DFT results

We ran rev-vdW-DF2 on Sc(C2H5)Br2 on Al/Sc-terminated Al3Sc(111) and found that its longest Sc–C bond in the adsorbed species is 2.70 Å and its C–C bond length in the adsorbate is 1.53 Å.

When Sc(CH3NC(CH3)NCH2)(Me-amd) adsorbed on Sc/Si-terminated ScSi(010) (axes c < a < b) (Me-amd: N,N'-dimethylacetamidinate) is calculated with rev-vdW-DF2, the longest Sc–C bond in the adsorbed species is 2.53 Å and the maximum C–C bond distance in the adsorbate is 1.50 Å.